DFT results

When a random alloy of MnPt0.75Rh0.25 in P4/mmm is calculated with r²SCAN, the mean absolute spin magnetic moment within Mn atomic spheres is 3.98 μB.
When a substitutionally disordered alloy of (TaxCr1−x)2AlC (x = 0.75) in #194 is calculated with r²SCAN, the mean absolute spin magnetic moment within Cr atomic spheres is 1.95 μB.